- Pt3Ni5Ge3Si5 in Cm: r²SCAN density of states within about 0.4 eV of the Fermi energy 0.301 states/eV per atom
- W13Ta3 in Amm2, 2.5 GPa: r²SCAN density of states within about 0.4 eV of the Fermi energy 0.361 states/eV per atom